{"compound": "RePt8", "space_group": "#139", "method": "MACE-MPA-0 (machine-learned potential)", "remark": "without LO-TO splitting", "highest Γ-point phonon frequency [cm^-1]": 165}
{"compound": "In3AlP2Sb2", "space_group": "Pmm2", "method": "HSE06", "calculated min. direct gap [eV]": 0.788}